Calculations on CdZn4S3Te2 (R3m, No. 160) (-0.75% biaxial strain in the (11-20) plane) with PBEsol yield a calculated band gap E_g of 0.31 eV.
Calculations on Zn2AlBiO6 (R3, No. 146) (-2% biaxial strain in the (11-20) plane) with PBE0 yield a calculated band gap E_g of 3.21 eV.
Calculations on Cd2Zn3S2Se3 (Imm2, No. 44) (-0.75% uniaxial strain along [010]) with DD-PBE0 yield a calculated band gap E_g of 2.06 eV.
Calculations on zircon-type HfSiO4 with r2SCAN yield a calculated band gap E_g of 6.00 eV. Experiment gives HfSiO4 (amorphous) a band gap of 6.0 eV.
Calculations on Nb2TaVC4 (R-3m) with PBEsol yield a calculated band gap E_g of 0.00 eV.
Calculations on CdHg4STe4 (Imm2, No. 44) (on the lattice of MgHg4STe4) with HSE06 yield a calculated band gap E_g of 0.16 eV.
Calculations on Zn2OS (Cm) with evGW0@r2SCAN yield a calculated band gap E_g of 2.53 eV. Measurements on ZnO0.5S0.5 (alloy) find a band gap of 2.6 eV (film).
Calculations on NaBr3 (P-1, No. 2) with GW (G0W0 from PBE) yield a calculated band gap E_g of 4.14 eV.
Calculations on HfZrSnTe6 (P3m1, No. 156) with r2SCAN+rVV10 yield a calculated band gap E_g of 0.00 eV.
Calculations on SrSc2SnO6 (R3, No. 146) (at 4 GPa) with WC yield a calculated band gap E_g of 2.85 eV.
With PBE0, we obtain for Pb2SnCdSe4 (Pm, No. 6) a calculated band gap E_g of 2.14 eV.
With MS-PBEl, we obtain for W2GaC (P6_3/mmc, No. 194) (at 3 GPa) a calculated band gap E_g of 0.00 eV.
With HSE12+SOC, we obtain for ScTe (P-6m2, No. 187) a calculated band gap E_g of 0.00 eV.
Calculations on Cs2TaOF5 (I4mm, No. 107) with PBEsol yield a calculated band gap E_g of 5.17 eV.
Calculations on Ni5SiAs (P4/mmm) (+0.5% uniaxial strain along [001]) with HSE03 yield a calculated band gap E_g of 0.00 eV.
With HISS, we obtain for ZnCoP2O7 (P1, No. 1) a calculated band gap E_g of 6.40 eV.